First-principles data

ωB97M-V//r²SCAN+rVV10 predicts that TiCl4 adsorbed on hydroxylated wurtzite ZnO(10-10), with 3.0 terminal OH, 3.0 bridging OH and 3.0 H2O per nm² (coverage 0.75 per nm², intact) (remark: not checked against measurements; partly dissociated, with a bond stretched by over 18%; a bond of the surface opens) has an electronic adsorption energy ΔE_ads, exothermic negative of -2.19 eV.